formula, space group, case, theory, remark, single-atom spring constant k_max along the stiffest direction with all other atoms clamped [eV/Å²], on-site force constant along the intermediate principal axis (all other atoms fixed) [eV/Å²], smallest eigenvalue of the on-site force-constant matrix with all other atoms held fixed [eV/Å²]
beta-Ga2O3, "C2/m, #12", "Li_Ga, charge +1, at a 4-fold site of Ga, Cs symmetry, atom: the defect's Li, with 4 O as neighbours", r²SCAN, the ground state's spin is unsure, 7.99, 6.58, 4.85
wurtzite AlN, -, "nearest-neighbor Ca_Al–Si_Al pair, charge 0, C1 symmetry, atom: the defect's Si, with 4 N as neighbours", r²SCAN, -, 37.6, 30.6, 28.1
zinc-blende GaP, -, "O_P, charge -1, Cs symmetry, atom: the defect's O, with 3 Ga as neighbours", r²SCAN, -, 15.5, 7.56, 2.19
hexagonal La2O3, "P-3m1, #164", "nearest-neighbor Al_La–Hf_La pair, charge -1, C1 symmetry, atom: the defect's Al, with 4 O, 1 Hf and 1 La as neighbours", r²SCAN, -, 29.1, 26.1, 18.6
wurtzite GaN, -, "nearest-neighbor Al_Ga–B_Ga pair, charge +1, Cs symmetry, atom: the defect's B, with 3 N as neighbours", r²SCAN, further local modes may be missing, 25.8, 25.0, 14.8
HfZrO4, "Pc, #7", "nearest-neighbor F_O–Si_Hf pair, polar orthorhombic phase, Hf and Zr in alternate (001) planes, charge -1, at a 4-fold site of O, C1 symmetry, atom: the defect's F, with 1 Hf, 2 Zr and 3 O as neighbours", r²SCAN, -, 17.3, 7.62, 3.71
diamond-cubic Ge, -, "nearest-neighbor P_Ge–Sb_Ge pair, at the measured lattice, charge 0, C3v symmetry, atom: the defect's P, with 3 Ge as neighbours", r²SCAN, -, 13.0, 13.0, 3.11
rhombohedral LaAlO3, R-3c, "Mg on Al's site next to N on O's site, charge +4, C1 symmetry, atom: the defect's Mg, with 5 O as neighbours", r²SCAN, -, 18.2, 18.0, 16.4